DFT results

r2SCAN+rVV10 gives the band of the antisymmetric Si-H stretch of SiH3 bonded to Si (one mode per cell) at the reacting site after the step Si2H6(g) → Si2H5* + H* (at two bonded surface atoms (bare Ge and bare Ge)) on Ge(110) surface with all other sites capped by H (1.4 nm² cell) (remark: the product may have lower forms) a harmonic vibrational wavenumber ν̃ of 2227 cm^-1, a band position with Morse anharmonic correction of 2150 cm^-1 and a harmonic wavenumber after deuteration (H → D) of 1610 cm^-1.
r2SCAN+rVV10 gives the band of the rock of CH3 bonded to Si (mixed with the antisymmetric Si-C stretch of CH3 bonded to Si; the 3rd highest in wavenumber of 3 such; one mode per cell) at the reacting site after the step O-H* + SiMe3(NMe2) → O-SiMe2(NMe2)* + CH4 on amorphous SiO2 with 4.1 OH/nm² (1.5 nm² cell) (remark: such values missed their lab check in r2SCAN+rVV10; one small patch, and a learned potential made the glass; noisy force constants; the product may have lower forms) a harmonic vibrational wavenumber ν̃ of 694 cm^-1 and a harmonic wavenumber after deuteration (H → D) of 557 cm^-1.
DFT (PBEsol) predicts that the band of the scissor of SiH2 bonded to I and N (one mode per cell) at the reacting site after the step N-H* + SiH2I2 → N-SiH2I* + HI on β-Si3N4(0001) functionalized with NH2 at 6.0/nm² and NH at 6.0/nm² (1.5 nm² cell) (remark: such values missed their lab check in r2SCAN+rVV10; the product may have lower forms) has a harmonic vibrational wavenumber ν̃ of 884 cm^-1.
RPBE at r2SCAN's lattice gives Al on Ga's site next to interstitial O in InGaZnO4 (P2/m) (Ga and Zn ordered in rows, charge 0, Cs symmetry, local vibrational mode: the 2nd highest of 2, shared by the defect's O and Al) (remark: its lab check passed, but had no case like this; may lie within the host's longitudinal optical band) an ω_harm of 699 cm^-1.